When an As atom (bonded to 1 H at 1.52 Å, 1 Ga at 2.49 Å, 1 Al at 2.57 Å and 1 In at 2.79 Å; 1.0 Å into the In0.5Ga0.5As from the interface) in a stack of Al2O3 on arsenic-terminated (001) In0.5Ga0.5As is calculated with hybrid DFT (HSE06) (remark: one small model of the interface; the alloy is an ordered stand-in), the arsenic partial atomic charge (IAO scheme, ground state) is -0.11 e.
We ran hybrid DFT (HSE06) on an As atom (bonded to 4 Ga at 2.45 to 2.46 Å; 0.7 Å into the GaAs from the interface) in a stack of pseudomorphic Al0.25Ga0.75As layer on a GaAs(001) substrate (remark: one small model of the interface; the alloy is an ordered stand-in) and found that its arsenic partial atomic charge (IAO scheme, ground state) is -0.08 e.